## SrAg$_2$GeS$_4$ [I-42m]
r2SCAN meta-GGA results
mass density: 4.64 g/cm3
formation energy ΔE$_{cp}$ relative to the most competing phases: -31 meV per atom
lab value: density 4.688 g/cm³ (tetragonal, calculated from X-ray cell)

## CsKNa [P4/nmm]
r2SCAN+rVV10 results
mass density: 1.44 g/cm3
formation energy ΔE$_{cp}$ relative to the most competing phases: 41 meV per atom
atomisation energy per atom: 0.90 eV/atom
density of states at the Fermi energy: 0.82 per eV per atom

## RbCu$_3$Cl$_4$ [C2]
r2SCAN+rVV10 results
mass density: 3.74 g/cm3
atomisation energy per atom: 3.33 eV/atom

## NbTcSb [F-43m]
r2SCAN meta-GGA results
mass density: 8.61 g/cm3
atomisation energy per atom: 5.22 eV/atom
density of states at the Fermi energy: 1.18 per eV per atom

## TiVW$_4$ [P4/mmm]
r2SCAN meta-GGA results
mass density: 14.99 g/cm3
formation energy ΔE$_{cp}$ relative to the most competing phases: 34 meV per atom
atomisation energy per atom: 6.92 eV/atom
density of states at the Fermi energy: 0.73 per eV per atom

## KGaS$_2$ (potassium gallium disulfide) [I-42d]
DFT (PBE) results
mass density: 2.73 g/cm3
formation energy ΔE$_{cp}$ relative to the most competing phases: 45 meV per atom
atomisation energy per atom: 3.42 eV/atom

## NaLaO2 [I41/amd]
r2SCAN meta-GGA results
mass density: 4.90 g/cm3
formation energy ΔE$_{cp}$ relative to the most competing phases: -68 meV per atom
atomisation energy per atom: 5.56 eV/atom

## Sr$_3$SiO [Imma]
r2SCAN meta-GGA results
mass density: 3.99 g/cm3
formation energy ΔE$_{cp}$ relative to the most competing phases: -17 meV per atom
atomisation energy per atom: 4.06 eV/atom

## Rb$_2$PbSnBr$_6$ [Fm-3m]
r2SCAN+rVV10 results
mass density: 4.12 g/cm3
formation energy ΔE$_{cp}$ relative to the most competing phases: 81 meV per atom
atomisation energy per atom: 3.03 eV/atom

## RbNaP$_2$O$_6$ [P1]
r2SCAN+rVV10 results
mass density: 3.02 g/cm3
atomisation energy per atom: 5.06 eV/atom

## Na$_2$SrP$_6$ [P6/mmm]
r2SCAN meta-GGA results
mass density: 2.40 g/cm3
formation energy ΔE$_{cp}$ relative to the most competing phases: 48 meV per atom
atomisation energy per atom: 3.25 eV/atom

## Cd$_2$ZrF$_8$·6H$_2$O [C2/c]
r2SCAN+rVV10 results
mass density: 3.52 g/cm3
formation energy ΔE$_{cp}$ relative to the most competing phases: -15 meV per atom
atomisation energy per atom: 4.01 eV/atom
lab value: density 3.3 g/cm³

## ScRhP [P-62m]
r2SCAN meta-GGA results
mass density: 6.58 g/cm3
formation energy ΔE$_{cp}$ relative to the most competing phases: 7 meV per atom
atomisation energy per atom: 5.67 eV/atom
density of states at the Fermi energy: 0.63 per eV per atom

## BaAcTl$_2$ [Amm2], nonmagnetic calculation
r2SCAN meta-GGA results
mass density: 8.25 g/cm3
atomisation energy per atom: 2.91 eV/atom
density of states at the Fermi energy: 0.748 per eV per atom

## Li$_4$ThGe$_2$ [R-3m]
r2SCAN+rVV10 results
mass density: 5.16 g/cm3
atomisation energy per atom: 3.54 eV/atom
density of states at the Fermi energy: 0.132 per eV per atom

## CsBeI$_3$ [Immm]
r2SCAN+rVV10 results
mass density: 4.37 g/cm3
formation energy ΔE$_{cp}$ relative to the most competing phases: -5 meV per atom
atomisation energy per atom: 2.95 eV/atom